Computed values

Task: estimate the N12-SX result for C4H4N8O2 (space group P21/c).
Answer: calculated smallest direct gap 3.481 eV

Task: estimate the DFT-HSE06 result for Mo3Co4Sn2 (space group P-3m1) (+2.25% shear strain between [1-100] and [0001]).
Answer: calculated band gap 0.00 eV

Q: What does DFT-r2SCAN give for Ni3CuAl3 (space group R3m)?
A: The density of states within about 0.2 eV of the Fermi level is 0.858 states/eV per atom.

Q: What does DFT-PBEsol give for Sc3HfAg4 (space group I4/mmm) (I4/mmm order with 50% unlike pairs)?
A: The longitudinal speed of sound in a polycrystal is 4.221 km/s, the transverse speed of sound in a polycrystal is 1.999 km/s and the elastic Debye temperature is 249.8 K.

Task: estimate the DFT (LDA) result for Ba3SSe2 (space group P-3m1) (-1% biaxial strain in the (11-20) plane).
Answer: energy relative to the unstrained cell 2.036 meV/atom and mean in-plane stress, positive in tension -0.887 GPa

Task: estimate the mBEEF result for Sr2CuWO6 (strontium copper tungstate) (space group C2/m) (remark: doubtful: it includes the strain energy of another functional's geometry).
Answer: energy of formation -2.48 eV per atom

Q: What does HSE06+BSE give for 6H-silicon carbide?
A: The reflectance at 589 nm is 20.95 % and the refractive index at 589 nm is 2.688.
As measured, SiC (P63mc) has a refractive index of 2.67 (α, 6H).

Q: What does HSEsol give for TlSiP (space group R3m)?
A: The volume is 23.9 Å³ per atom.

Q: What does DFT-PBEsol give for InCuFe2S4 (space group I-42m) (+0.75% biaxial strain in the (001) plane)?
A: The lattice constant a is 5.364 Å, the lattice constant c is 10.46 Å, the density is 4.615 g/cm³, the mean distance to the nearest neighbour is 2.273 Å, the shortest distance from Cu to its first shell of neighbours is 2.267 Å and the longest distance from Cu to its first shell of neighbours is 2.267 Å.

Task: estimate the DFT-r2SCAN result for VRuCoSi3 (space group Pmm2).
Answer: volume 14.0 Å³ per atom

Q: What does DFT (LDA) give for SiCoGe (space group Pnma) (remark: doubtful: it includes the strain energy of another functional's geometry)?
A: The energy of formation is -0.19 eV per atom.

Task: estimate the DFT-HSE06 result for Sr2RuSnO6 (space group P4/mmm) (remark: doubtful: the run may have ended in a false, metastable or unconverged electronic or spin state).
Answer: net moment 0.01 μB per atom